First-principles data

[PBEsol+D3] monoclinic Zn2HgTe3 [#6], Ga substitutional on Zn (Ga_Zn) (site 4 of 4), 1 in 8: computed energy gap between occupied and unoccupied states = 0.000 eV
[PBEsol] trigonal TiLiTe2 [#164], (10-10) surface, 10.1 Å film: mean density of states in a window of roughly ±0.2 eV centred on E_F = 0.518 states/eV per atom, degree of spin polarisation around E_F = -3.08 %, maximum atom-resolved spin moment = 0.650 μ_B